Computed values

| Crystal | System | Functional | Remark | Result |
|---|---|---|---|---|
| O(2×2)/Ru(0001) surface with hcp-site O at 1/4 ML coverage | surface Ru atom (bonded to H and 9 Ru, and to C of the adsorbate; 1.0 Å below the adsorbate-free surface's top heavy atom) beside the adsorbed product of the step Ru(dmbd)(CO)3 → C9H9O3Ru* + H* (Ru(dmbd)(CO)3 dissociates at a C-H bond of one of the diene's methyls; dmbd = 2,3-dimethylbutadiene), areal coverage of 0.99 per square nanometer | RPBE ΔSCF on r2SCAN+rVV10 geometries | its lab check passed, but had no case like this; the product may have lower forms | core-level Ru 3d5/2 binding energy (from the Fermi level, calibrated to one measured line) 279.66 eV; core-level Ru 3d5/2 binding-energy shift (relative to the substrate's own line) -0.34 eV |
| p(2×2)-O/Ir(111) (0.25 ML, fcc hollow) | Ru atom (in C14H17Ru; bonded to 10 C) of the adsorbed product of the step Ru(EtCp)2 → C14H17Ru* + H* (Ru(EtCp)2 dissociates at a C-H bond of an ethyl's CH3), areal coverage of 0.98 per square nanometer | PBEsol ΔSCF on r2SCAN+rVV10 geometries | its lab check passed, but had no case like this; its calibration, in a metal, may not carry over; the product may have lower forms; less sure for a transition metal in a compound | core-level Ru 3d5/2 binding energy (from the Fermi level, calibrated to one measured line) 279.83 eV |
| clean RuAl(110) | surface Ru atom (bonded to H, 6 Al and 4 Ru, and to Al of the adsorbate; 0.1 Å above the adsorbate-free surface's top heavy atom) beside intact adsorbed AlHMe2, areal coverage of 1.00 per square nanometer | RPBE ΔSCF on r2SCAN+rVV10 geometries | its lab check passed, but had no case like this; partly dissociated, with a bond stretched by over 18%; its calibration, in a metal, may not carry over; at best metastable, as a reacted form is lower | core-level Ru 3d5/2 binding energy (from the Fermi level, calibrated to one measured line) 278.98 eV |
| amorphous Si3N4 with 4.3 NH2 and 4.3 NH per nm² | Ru atom (bonded to 4 O, and to N of the surface) of intact adsorbed RuO4, coverage 0.86 per nm² | PBEsol ΔSCF on r2SCAN+rVV10 geometries | its lab check passed, but had no case like this; one small patch, and a learned potential made the glass; the surface is metastable, as it has a lower form; its calibration, in a metal, may not carry over; a bond of the surface opens; less sure, as electrons probably drifted into a level that the hole pulls down; functionals disagree widely; less sure for a transition metal in a compound | core-level Ru 3d5/2 binding energy (from the vacuum level of the adsorbate-free surface, calibrated to one measured line) 287.50 eV |